At the r2SCAN+rVV10 level, U3Na2S8 (space group C2/m) shows a density-of-states mass of conduction electrons of 2.5 mₑ, a CB effective density of states at 300 K of 9.8e+19 cm^-3, an energy separation to the next conduction band of the same spin of 0.29 eV, an energy of the opposite-spin conduction band minimum above the CBM of 0.28 eV, a hole mass of 1.1 mₑ and a hole density-of-states effective mass of 3.4 mₑ.